Simulation summary

* Na8GdGa5Ge6O24(BH4)2 (space group P-4): DFT (r2SCAN) K_0 47 GPa
* LaGa3Te6 (space group I4/mcm): r2SCAN+rVV10 K_0 31 GPa
* SrRh2O4 (space group Pnma): DFT (r2SCAN) K_0 191 GPa
* PbSn3O8 (space group P-3m1): r2SCAN+rVV10 K_0 70 GPa
* Ca2Hg5In (space group Amm2): r2SCAN+rVV10 K_0 49 GPa
* NaSrPd6Si (space group F-43m): DFT (r2SCAN) K_0 107 GPa
* MgAl2GeAs4 (space group I-42m): r2SCAN+rVV10 K_0 69 GPa
* SrB2O2S2 (space group Pbcn): DFT (r2SCAN) K_0 30 GPa
* CoVO4 (space group Cmcm): r2SCAN+U K_0 122 GPa
* Heusler ScPd2Sn (space group Fm-3m): DFT (r2SCAN) K_0 138 GPa
* TlGaThSe4 (space group P4/nbm): DFT (r2SCAN) K_0 32 GPa
* Zr2Al5Ge (space group Cmmm): DFT-PBEsol K_0 112 GPa
* Ti2Ru2Au2Al (space group I4/mmm): DFT (r2SCAN) K_0 200 GPa
* Y4Zr3Ta4C8 (space group C2/m): DFT (r2SCAN) K_0 133 GPa
* GdPaO4 (space group R-3m): DFT (r2SCAN) K_0 199 GPa
* Rb6BaBi4Zr4O18 (space group P2/m): DFT (r2SCAN) K_0 46 GPa